Calculations on MoSnSSe₃ (Cm) (on the lattice of HfSnSSe3) with rev-vdW-DF2 yield a density of states within about 0.2 eV of the Fermi level of 0.440 states/eV per atom.
Calculations on Ti₂Se₃ (R3̄m) (-1% uniaxial strain along [11-20]) with r2SCAN+rVV10+SOC yield a density of states within about 0.2 eV of the Fermi level of 0.860 states/eV per atom.
Calculations on Ag2Pd3Sn (C2/m) with optB88-vdW yield a density of states within about 0.2 eV of the Fermi level of 0.347 states/eV per atom.
With WC, we obtain for Nb₆Cr₂Sn (Imm2) (-1.5% biaxial strain in the (001) plane) a density of states within about 0.2 eV of the Fermi level of 1.043 states/eV per atom.
Calculations on NbAg (P4/nmm) with MS-B86bl yield a density of states within about 0.2 eV of the Fermi level of 0.786 states/eV per atom and a mean Fermi velocity of 3.932 10⁵ m/s.
With DFT-HSE06, we obtain for Fe₅Co₂Pt (R3m) a density of states within about 0.2 eV of the Fermi level of 0.279 states/eV per atom, a spin polarisation near the Fermi level of -14.63 % and a largest spin moment on one atom of 3.359 μB.
With AM05, we obtain for Al2LaSi2 (P4/mmm) (remark: doubtful) a density of states within about 0.2 eV of the Fermi level of 0.465 states/eV per atom.
Calculations on BaSrFe2O6 (P4/mmm) with DFT-PBEsol yield a density of states within about 0.2 eV of the Fermi level of 0.218 states/eV per atom and a largest spin moment on one atom of 2.887 μB.
With r2SCAN+D3(BJ), we obtain for LuGa₂Al₂ (I4/mmm) a density of states within about 0.2 eV of the Fermi level of 0.374 states/eV per atom.
With r2SCAN+rVV10, we obtain for V5Mo2 (I4/mmm) a density of states within about 0.2 eV of the Fermi level of 1.188 states/eV per atom.
Calculations on HfTiS₂Se₂ (P3̄m1) (+1% biaxial strain in the (0001) plane, other dimensions held) with r2SCAN+rVV10 yield a density of states within about 0.2 eV of the Fermi level of 0.211 states/eV per atom.
Calculations on Y₄CGa₂ (I4/mmm) (on the lattice of Y4CSn2) with DFT-HSE06 yield a density of states within about 0.2 eV of the Fermi level of 0.597 states/eV per atom.
Calculations on TiTaCu5Pt (Pmm2) (-3.6% biaxial strain in the (001) plane, other dimensions held) with DFT-r2SCAN yield a density of states within about 0.2 eV of the Fermi level of 0.606 states/eV per atom and a mean in-plane stress, positive in tension of -16.41 GPa.
Calculations on Co₂Al₃ (I4/mmm) (at 4.5 GPa) with BLYP yield a density of states within about 0.2 eV of the Fermi level of 0.459 states/eV per atom, a spin polarisation near the Fermi level of -5.82 % and a largest spin moment on one atom of 0.503 μB.
Calculations on Zr₂Al₃Ni (R3̄m) with r2SCAN+rVV10 yield a density of states within about 0.2 eV of the Fermi level of 0.844 states/eV per atom.
With DFT (LDA), we obtain for Rh₈Ag (I4/mmm) (on the lattice of Pt8Ag) a density of states within about 0.2 eV of the Fermi level of 1.685 states/eV per atom.
With DFT-PBEsol, we obtain for Ni3AgCu2Sn2 (R3m) a density of states within about 0.2 eV of the Fermi level of 0.469 states/eV per atom.
With OFR2, we obtain for AuSn₄InSb₄ (P2) a density of states within about 0.2 eV of the Fermi level of 0.497 states/eV per atom.
Calculations on Ti2NiAl3 (R-3m) with DFT-r2SCAN yield a density of states within about 0.2 eV of the Fermi level of 0.922 states/eV per atom, a shear modulus (Hill average) of 104.4 GPa, a Young's modulus (Hill average) of 250.6 GPa, an elastic constant C11 of 276.4 GPa, an elastic constant C12 of 56.83 GPa and an elastic constant C13 of 75.33 GPa.
With r2SCAN+D3(BJ), we obtain for 1T-hafnium(IV) telluride (P3̄m1) (+1.6% uniaxial strain along [11-20], other dimensions held) a density of states within about 0.2 eV of the Fermi level of 0.138 states/eV per atom, an energy relative to the unstrained cell of 1.826 meV/atom and a uniaxial stress, positive in tension of 1.247 GPa.
With DFT-HSE06, we obtain for PdCu (Pmmn) a density of states within about 0.2 eV of the Fermi level of 0.241 states/eV per atom, a mean Fermi velocity of 8.698 10⁵ m/s, a shear modulus (Hill average) of 46.98 GPa, a Young's modulus (Hill average) of 127.5 GPa, a Poisson's ratio (Hill average) of 0.357 and a longitudinal speed of sound in a polycrystal of 4.518 km/s.
With MN15-L, we obtain for Au₆Si (R3̄m) a density of states within about 0.2 eV of the Fermi level of 0.258 states/eV per atom.
Calculations on Pt₃Ni₄ (R3) with r2SCAN+rVV10 yield a density of states within about 0.2 eV of the Fermi level of 1.088 states/eV per atom, a spin polarisation near the Fermi level of -72.54 % and a largest spin moment on one atom of 0.897 μB.
With DFT (LDA), we obtain for cubic Laves phase ScCo₂ (spins ferromagnetic) a density of states within about 0.2 eV of the Fermi level of 1.261 states/eV per atom and a largest spin moment on one atom of 0.002 μB.
Calculations on lithium ozonide (Imm2) with DFT-r2SCAN yield a density of states within about 0.2 eV of the Fermi level of 0.188 states/eV per atom and a mean Fermi velocity of 3.547 10⁵ m/s.
Calculations on Ti3HfC4 (Cmmm) with DFT (LDA) yield a density of states within about 0.2 eV of the Fermi level of 0.154 states/eV per atom.
Calculations on Al₅N₃PAs (R3m) with DFT-r2SCAN yield a density of states within about 0.2 eV of the Fermi level of 0.095 states/eV per atom.
Calculations on D03 Ni₃Sn with DFT-HSE06 yield a density of states within about 0.2 eV of the Fermi level of 0.427 states/eV per atom and a mean Fermi velocity of 7.855 10⁵ m/s.
With MS-B86bl, we obtain for AuCu₂AsSe₄ (P4̄2m) a density of states within about 0.2 eV of the Fermi level of 0.664 states/eV per atom.
Calculations on ordered YP₀.₈Sb₀.₂ (R3̄m) with DFT-PBEsol yield a density of states within about 0.2 eV of the Fermi level of 0.179 states/eV per atom.
Calculations on AgSbTe2 (Cmmm) with AM05 yield a density of states within about 0.2 eV of the Fermi level of 0.409 states/eV per atom.
Calculations on Sr₂PtZn (P2₁/m) with DFT-PBEsol yield a density of states within about 0.2 eV of the Fermi level of 0.536 states/eV per atom.